Simulation summary

[BLYP] Hg2 S1 Se1 (R-3m, rhombohedral) (remark: doubtful: it includes the strain energy of another functional's geometry): energy relative to the Amm2 structure = -80.13 meV/atom
[DFT (PBEsol)] PbZrO3 (Pnma): energy relative to the Amm2 structure = -4.39 meV/atom
[MACE-MPA-0 (machine-learned potential)] Hf2 K1 La1 O6 (Amm2, orthorhombic), started as Cm: energy relative to the Amm2 structure = 0.00 meV/atom
[r2SCAN meta-GGA] La1 Na1 O6 Zr2 (Imm2, orthorhombic): energy relative to the Amm2 structure = -24.52 meV/atom
[DFT (PBE)] Pb2SSe (P4/mmm) (remark: doubtful: it includes the strain energy of another functional's geometry): energy relative to the Amm2 structure = -53.24 meV/atom
[EAM (force field)] TaW (R-3m): energy relative to the Amm2 structure = 162.8 meV/atom
[r2SCAN meta-GGA] cubic perovskite cesium metaniobate (remark: doubtful: it includes the strain energy of another functional's geometry): energy relative to the Amm2 structure = 123.4 meV/atom
[DFT (PBEsol)] cubic perovskite strontium titanium trioxide: energy relative to the Amm2 structure = 0.29 meV/atom
[DFT (PBEsol)] BaSrZr2O6 (P4/mmm): energy relative to the Amm2 structure = 0.59 meV/atom
[MACE-MPA-0 (machine-learned potential)] barium titanium trisulfide (BaTiS3) (Pm-3m, cubic): energy relative to the Amm2 structure = 13.76 meV/atom
[DFT (PBE)] cubic potassium metaniobate: energy relative to the Amm2 structure = 14.18 meV/atom
[PBE+SOC] cubic perovskite barium metatitanate: energy relative to the Amm2 structure = 10.53 meV/atom
[PET-OMat-S (machine-learned potential)] Cu1 Pt1 (P4/mmm, tetragonal): energy relative to the Amm2 structure = -164.3 meV/atom
[r2SCAN meta-GGA] O6 Pb1 Sr1 Zr2 (Cm, monoclinic) (remark: doubtful: it includes the strain energy of another functional's geometry): energy relative to the Amm2 structure = -3.36 meV/atom
[LAK] K2 Nb1 O6 Ta1 (Fm-3m, cubic): energy relative to the Amm2 structure = 7.31 meV/atom
[r2SCAN+rVV10] Si1 Sn1 (P63mc, hexagonal) (remark: doubtful: it includes the strain energy of another functional's geometry): energy relative to the Amm2 structure = -233.3 meV/atom
[MACE-MPA-0 (machine-learned potential)] O6 Sr2 Ti1 Zr1 (Amm2, orthorhombic), started as Cm: energy relative to the Amm2 structure = 0.00 meV/atom
[WC] K1 O6 Sn2 Y1 (Fm-3m, cubic) (remark: doubtful: it includes the strain energy of another functional's geometry): energy relative to the Amm2 structure = 171.3 meV/atom
[SevenNet-l3i5 (machine-learned potential)] lead zirconate titanate 50/50 (Pb2ZrTiO6) (P4mm, tetragonal): energy relative to the Amm2 structure = -13.44 meV/atom
[MACE-MPA-0 (machine-learned potential)] Na1 O6 Y1 Zr2 (Amm2, orthorhombic), started as Cm: energy relative to the Amm2 structure = 0.00 meV/atom
[rSCAN] monoclinic Ba2BiTaO6 (remark: doubtful: it includes the strain energy of another functional's geometry): energy relative to the Amm2 structure = -122.6 meV/atom
[PW91] Sr2ZrHfO6 (I4/m) (remark: doubtful: it includes the strain energy of another functional's geometry): energy relative to the Amm2 structure = -29.47 meV/atom
[EAM (force field)] nickel monoaluminide (NiAl) (Amm2, orthorhombic), started as Pm: energy relative to the Amm2 structure = 0.00 meV/atom
[DFT (PBEsol)] Sr2ZrPbO6 (P4mm): energy relative to the Amm2 structure = -2.91 meV/atom